DFT results

* BiSbS3, sheet, on the lattice of BiSbSe3: GGA-PBE mean nearest-neighbor separation 2.786 Å, z_max − z_min of the atomic positions 6.331 Å, d_avg (S site to first-shell neighbours) 2.866 Å
* VZrSe4, 2D sheet, +2.4% in-plane biaxial strain: GGA-PBE mean nearest-neighbor separation 2.590 Å, z_max − z_min of the atomic positions 3.166 Å, minimum distance from V to its nearest neighbors 2.563 Å, longest V–neighbour distance in the first coordination sphere 2.581 Å
* GeBi4Te7 (P-3m1, trigonal), [11-20] axis strained by +3.6%, remaining dimensions unchanged: rev-vdW-DF2 mean nearest-neighbor separation 3.084 Å, minimum distance from Te to its nearest neighbors 3.027 Å, longest Te–neighbour distance in the first coordination sphere 3.315 Å
* Ga7N4P3 (R3m, rhombohedral), [0001] axis strained by +3%, remaining dimensions unchanged: GGA-PBEsol mean nearest-neighbor separation 2.083 Å, minimum distance from P to its nearest neighbors 2.256 Å, longest P–neighbour distance in the first coordination sphere 2.427 Å
* CoAl5 (P2/m), +2% biaxial strain in the (001) plane, other dimensions held: GGA-PBE mean nearest-neighbor separation 2.627 Å, minimum distance from Co to its nearest neighbors 2.568 Å, longest Co–neighbour distance in the first coordination sphere 2.895 Å
* ordered Hf0.5Zr0.5SiO4 (I-4, tetragonal), fixed HfZrGe2O8 cell: GGA-PBE mean nearest-neighbor separation 1.779 Å, average Si-site bond length (4 nearest neighbors) 1.694 Å
* InAl2P2As (Imm2, orthorhombic), fixed GaAl2P2As cell: GGA-PBEsol mean nearest-neighbor separation 2.355 Å, average In-site bond length (4 nearest neighbors) 2.515 Å
* PdNi7 (P2/m, monoclinic), +3% (001) biaxial strain, out-of-plane dimension fixed: GGA-PBEsol mean nearest-neighbor separation 2.479 Å, minimum distance from Pd to its nearest neighbors 2.569 Å, longest Pd–neighbour distance in the first coordination sphere 2.592 Å
* ordered TiSi0.75Ge0.25 (P2/m, monoclinic), [001] axis strained by +1.6%, remaining dimensions unchanged: GGA-PBEsol mean nearest-neighbor separation 2.622 Å, minimum distance from Ge to its nearest neighbors 2.668 Å, longest Ge–neighbour distance in the first coordination sphere 2.992 Å
* TiMoSeTe3 (P3m1, trigonal), [11-20] axis strained by -4.5%, remaining dimensions unchanged: rev-vdW-DF2 mean nearest-neighbor separation 2.669 Å, minimum distance from Se to its nearest neighbors 2.550 Å, longest Se–neighbour distance in the first coordination sphere 2.580 Å
* MoCr2 (Fd-3m, cubic), fixed TaCr2 cell: GGA-PBE mean nearest-neighbor separation 2.595 Å, average Mo-site bond length (16 nearest neighbors) 2.909 Å
* TiO2 (Pca21, orthorhombic), fixed HfO2 cell: GGA-PBE (remark: doubtful) mean nearest-neighbor separation 1.852 Å, average Ti-site bond length (7 nearest neighbors) 2.154 Å